Simulation summary

PuHfH4 (space group #123) by HSE => theoretical band gap 0.00 eV